DFT (LDA) gives a Bi atom occupying a Se lattice site in Ag2BaGeSe4 (I222) (1 in 16) (remark: doubtful: it includes the strain energy of another functional's geometry) a substitution energy E_sub of 1.77 eV.